First-principles data

## Pt3Ni4 (space group #160), substitutional palladium on the nickel site (site 2 of 4), 25% Pd
PBEsol+DMFT results
largest lasting moment of a d shell in the paramagnet: 0.568 μB
largest instantaneous moment of a d shell: 1.067 μB

## Mn2Fe3Ga3 (space group Pmmm)
PBEsol+DMFT results
largest lasting moment of a d shell in the paramagnet: 2.812 μB
largest instantaneous moment of a d shell: 3.160 μB

## Cu2RhSe4 (space group #10), (001) surface, 11.4 Å film
PBEsol+DMFT results
largest lasting moment of a d shell in the paramagnet: 0.023 μB
largest instantaneous moment of a d shell: 1.189 μB
mass enhancement of the quasiparticles: 1.015

## KMnF3 (space group #11), (001) surface, 8.8 Å film
PBEsol+DMFT results
remark: not the ground state
largest lasting moment of a d shell in the paramagnet: 4.913 μB
largest instantaneous moment of a d shell: 4.922 μB

## CrV2WN4 (space group #187), neutral tungsten-on-chromium antisite, 32-atom cell
PBEsol+DMFT results
largest lasting moment of a d shell in the paramagnet: 0.573 μB
largest instantaneous moment of a d shell: 1.988 μB

## Fe5Ni7 (space group #65)
PBEsol+DMFT results
largest lasting moment of a d shell in the paramagnet: 2.271 μB
largest instantaneous moment of a d shell: 2.598 μB

## CoNi2, (0001) thin film, about 12 Å thick ({111} on the underlying cubic axes), with Cu for the outermost Ni
PBEsol+DMFT results
largest lasting moment of a d shell in the paramagnet: 0.964 μB
largest instantaneous moment of a d shell: 1.641 μB
mass enhancement of the quasiparticles: 2.369

## TaMoCN (space group #164)
PBEsol+DMFT results
largest lasting moment of a d shell in the paramagnet: 0.112 μB
largest instantaneous moment of a d shell: 1.729 μB